Calculated properties

formula; symmetry; functional; result
thallium cobalt fluoride Tl₂CoF₄; C2/m, no. 12; r²SCAN+U; "average Bader volume of Tl 27.5 Å^3; average Bader volume of Co 8.8 Å^3; average Bader volume of F 13.4 Å^3"
copper tantalum oxide Cu₆TaO₈; F222, no. 22; r²SCAN+U; N(E_F) including spin-orbit coupling 0.05 per eV per atom
VWC; P3m1; DFT (r2SCAN); "electric field gradient (EFG) V_zz at vanadium nuclei -1.75 ×10²¹ V/m²; EFG asymmetry parameter η at the V site 0.00; absolute value of the nuclear quadrupole coupling constant of vanadium 2.20 MHz; highest nuclear quadrupole resonance frequency of vanadium 0.472 MHz; electric field gradient (EFG) V_zz at tungsten nuclei -7.64 ×10²¹ V/m²; EFG asymmetry parameter η at the W site 0.00"
yttrium tantalum carbide YTaC₂; Pnma, no. 62; DFT (r2SCAN); avg. Im ε_inter for λ from 800 to 2500 nm 18
yttrium silver sulfide YAgS₂; Pnma, no. 62; DFT (r2SCAN); "energy above hull (E_hull) 0.0 meV atom⁻¹; E_coh 4.79 eV per atom; density ρ 4.75 g/cm3"
Bi2Te7Cl8; P-1; r²SCAN+rVV10; "B/G ratio 2.10; longitudinal sound velocity v_L 2.69 km/s; transverse speed of sound 1.45 km/s; Debye sound velocity v_D 1.62 km/s; Debye temperature 155 K; κ_L,min 0.32 W/(m·K)"
sodium thallium nitride NaTlN; C2/m, no. 12; DFT (r2SCAN); "electric field gradient (EFG) V_zz at nitrogen nuclei -4.93 ×10²¹ V/m²; EFG asymmetry parameter η at the N site 0.05; absolute value of the nuclear quadrupole coupling constant of nitrogen 2.44 MHz; highest nuclear quadrupole resonance frequency of nitrogen 1.86 MHz"
YbBPO5; P3221; DFT (r2SCAN); average electron effective mass 0.48 m_e
Zr3Au2Zn9; Immm; DFT (r2SCAN); "450 nm reflectance 45 %; 550 nm reflectance 54 %; 633 nm reflectance 57 %; 650 nm reflectance 57 %"
Ba₂Sb₂S₅; Ima2, no. 46; r²SCAN + spin-orbit coupling; electronic band gap at the r2SCAN+SOC level 0.99 eV
Fr₂TiTe₃O₁₂; R-3m, no. 166; DFT (r2SCAN); average electron effective mass 0.53 m_e
AlSiPS; P3m1; r²SCAN+rVV10; splitting of the top two valence bands 0.99 eV